Calculated properties

When a Ga atom (with a share of the trapped electrons; neighbours O at 1.88, 1.90 and 1.94 Å; nearest metal Ga at 2.51 Å; 1.44 Å from the defect) at an O vacancy (charge 0; the missing O was bonded to 1 In and 3 Ga; nearest metals Ga at 1.4 Å, Ga at 1.5 Å, Ga at 2.4 Å, In at 2.4 Å and Ga at 3.2 Å) in amorphous In-Ga-Zn-O (In:Ga:Zn = 1:3:2) is calculated with LAK on r2SCAN geometries (remark: such values missed their lab check; a learned potential made the glass), the ⁷¹Ga quadrupolar coupling constant C_Q is 21.6 MHz and the EFG asymmetry parameter η is 0.12.
When Ir incorporated on the Zr sublattice (IrZr) in zircon-type ZrSiO4 is calculated with DFT (r2SCAN), the dNN(Ir–O) at q = -1 is 2.04 Å, the distance of the Ir atom from the lattice site, charge -1 is 0.46 Å, the dNN(Ir–O) at q = -3 is 2.07 Å and the distance of the Ir atom from the lattice site, charge -3 is 0.70 Å.